Simulation summary

amorphous In-Ga oxide (In:Ga = 2:1), Ga atom (bonded to 5 O; 3.75 Å from the defect) at interstitial H (charge -1; as H on metal; nearest metals Ga at 1.7 Å, In at 1.9 Å, In at 2.9 Å, In at 3.2 Å and Ga at 3.6 Å) by r2SCAN meta-GGA (remark: not checked against measurements; a learned potential made the glass; usually not the lowest form at this charge; without the cell's charged background, about 0.2 eV higher per unit of positive charge; with the core hole its sign may differ) -> Ga 1s binding energy shift in the initial-state approximation, relative to the Ga mean in the pristine film 0.08 eV, initial-state Ga 1s core-level binding energy shift relative to the same atom in the defect-free structure 0.03 eV
m-hafnia, N_{O}-Sn_{Hf} complex, charge 0, spin 1/2, on the O site with 3 Hf at a mean 2.08 Å, about C1 symmetry, nucleus: Hf with 6 O at 2.03 to 2.23 Å and 1 N at 2.16 Å, 2.16 Å from the atom with the most spin by PBEsol on HSE06 geometries (remark: this charge is never the stable one) -> site spin magnetisation (Voronoi-cell integration) -0.002 electrons